First-principles data

| Formula | Symmetry | Case | Functional | Remark | net magnetic moment μ [μB per atom] | experiment |
|---|---|---|---|---|---|---|
| MnIr2 | Cmmm | +3.6% uniaxial strain along [010] | LDA | - | 0.4 | - |
| Ni4Au | R-3m | - | GGA-PBEsol | - | 0.5 | - |
| Pd4Ni | Fmmm | - | r²SCAN | - | 0.5 | - |
| Cr2FeAl | Pmmm | - | mTASK | doubtful | 0.5 | - |
| Mn2FePb | P4/mmm | - | GGA-PBEsol | - | 2.0 | - |
| WMoNiAl | F-43m | with the lattice vectors of TaMoNiAl | PBEsol+SOC | - | 0.0 | - |
| CoPtMn | Imm2 | - | LDA | doubtful | 0.2 | - |
| Ca2Co3Au | R-3m | (10-10) biaxial strain, ε = +2% | GGA-PBEsol | - | 0.6 | - |
| NiRhF6 | R-3 | -1.2% biaxial strain in the (0001) plane | sX-LDA | - | 0.4 | - |
| Co4CuAgAl2 | Cmmm | (001) biaxial strain, ε = +3% | r²SCAN | - | 0.8 | - |
| Mo2VC | P63/mmc | with the lattice vectors of Ti2VC | r2SCAN+D3(BJ) | - | 0.2 | - |
| MnGe2I6 | C2/m | on the lattice of MgGe2I6 | HSE | - | 0.6 | - |
| Fe2P2O7 | C2/m | - | PBEsol+U | - | 0.7 | - |
| ZrMn2O6 | P-31m | 5 GPa | LDA | not the ground state | 0.7 | - |
| L10 NiFe | - | (110) in-plane biaxial strain of +1.5%, no out-of-plane cell relaxation | LAK | - | 1.8 | unstrained Fe0.5Ni0.5 (alloy, Fm-3m): saturation moment per atom = 1.56 μB (single crystal, 300 K, disordered, volume magnetization) |
| Rb2MnCl4 | I4/mmm | - | LMBJ | - | 0.0 | - |